| formula | symmetry | case | functional | remark | result |
|---|---|---|---|---|---|
| La2AgP2O | C2/m | N on O's site | HSE06 hybrid DFT | - | charge-state transition level (0/-) referenced to the VBM 0.01 eV; charge-state transition level (0/-) under the CBM 0.56 eV |
| Y3CuGeS7 | P6_3, No. 173 | H_i | r2SCAN with HSE06 band edges | - | charge-state transition level (+/-) referenced to the VBM 1.52 eV; charge-state transition level (+/-) under the CBM 1.34 eV |
| Sr2ZnP2 | Ibam, No. 72 | Zn_P | HSE06 hybrid DFT | further charges may be stable | charge-state transition level (0/-) referenced to the VBM 1.26 eV; charge-state transition level (0/-) under the CBM 0.14 eV |
| BaInGaF6 | P3m1 | Sn on In's site | HSE06 hybrid DFT | - | charge-state transition level (+/-) referenced to the VBM 3.03 eV; charge-state transition level (+/-) under the CBM 1.78 eV |
| AgMgGaSe3 | Cm, No. 8 | Mg_Ag | r2SCAN+rVV10 with HSE06 band edges | - | charge-state transition level (+/0) referenced to the VBM 1.27 eV; charge-state transition level (+/0) under the CBM 0.03 eV |
| Ag2Zn3F8 | C2/m, No. 12 | V_F, crystallographic position 8j, x/a = 0.1, y/b = 0.22, z/c = 0.19 | DD-RSH-CAM | - | charge-state transition level (+/-) referenced to the VBM 5.36 eV; charge-state transition level (+/-) under the CBM 1.65 eV |
| ferroelectric orthorhombic HfO2 | - | Sr_Hf-Mg_Hf | r2SCAN meta-GGA | the host may rearrange around Mg_Hf–Sr_Hf(-2) | charge-state transition level (2-/4-) referenced to the VBM 1.22 eV |
| BaGa(BO3)F2 | P63/m | Mg on Ga's site | DD-RSH-CAM | further charges may be stable | charge-state transition level (0/-) referenced to the VBM 2.93 eV; charge-state transition level (0/-) under the CBM 6.75 eV |
| Mg2HgTe3 | Cc, No. 9 | Te_Hg | HSE06 hybrid DFT | further charges may be stable | charge-state transition level (2+/+) referenced to the VBM 0.34 eV; charge-state transition level (2+/+) under the CBM 1.73 eV; charge-state transition level (+/0) referenced to the VBM 0.59 eV; charge-state transition level (+/0) under the CBM 1.49 eV; charge-state transition level (0/2-) referenced to the VBM 1.58 eV; charge-state transition level (0/2-) under the CBM 0.49 eV |
| Sc6TeO12 | R-3, No. 148 | V_Te | r2SCAN with HSE06 band edges | further charges may be stable | charge-state transition level (+/0) referenced to the VBM 1.98 eV; charge-state transition level (+/0) under the CBM 3.43 eV; charge-state transition level (0/-) referenced to the VBM 1.99 eV; charge-state transition level (0/-) under the CBM 3.41 eV; charge-state transition level (-/2-) referenced to the VBM 2.28 eV; charge-state transition level (-/2-) under the CBM 3.12 eV |
| Li8TaNb7O24 | R3, No. 146 | V_Ta | r2SCAN with HSE06 band edges | further charges may be stable | charge-state transition level (3+/2+) referenced to the VBM 1.29 eV; charge-state transition level (3+/2+) under the CBM 3.74 eV; charge-state transition level (2+/0) referenced to the VBM 1.45 eV; charge-state transition level (2+/0) under the CBM 3.59 eV; charge-state transition level (0/5-) referenced to the VBM 2.42 eV; charge-state transition level (0/5-) under the CBM 2.62 eV |
| chalcopyrite MgSiP2 | - | vanadium dopant on a magnesium site | HSE06 hybrid DFT | - | charge-state transition level (+/0) referenced to the VBM 0.92 eV; charge-state transition level (+/0) under the CBM 1.08 eV |